| Formula | Symmetry | System | Theory | Remark | Surface energy σ [J m-2] |
|---|---|---|---|---|---|
| Sr2RuH6 | Fm-3m | (111) surface, 13.0 Å thick film | PET-OMAD-S (machine-learned potential) | - | 0.44 |
| Pt2Zn4AlSi | P-6m2 | (11-20) surface, 10.4 Å thick film | DFT (PBEsol) | - | 1.35 |
| SrPb4Se5 | Immm | (010) surface, 6.1 Å thick film | PET-OMAD-S (machine-learned potential) | - | 0.21 |
| ZrAuGe2 | P4/nmm | (100) surface, 13.6 Å thick film | HSE06 hybrid DFT | doubtful: it includes the strain energy of another functional's geometry | 1.46 |
| Ni7In3 | C2/m | (100) surface, 19.5 Å thick film | r2SCAN+rVV10 | - | 1.78 |
| HfZr2Cu | P4/mmm | (110) surface, 4.4 Å film | HISS | doubtful: it includes the strain energy of another functional's geometry | 1.66 |
| HfSn2GeO8 | Immm | (010) surface, 10.0 Å thick film | DFT (PBEsol) | - | 1.09 |
| PtGeTe | Pca2_1 | (010) surface, 18.9 Å thick film | PET-MAD-S 1.6 (machine-learned potential) | - | 0.59 |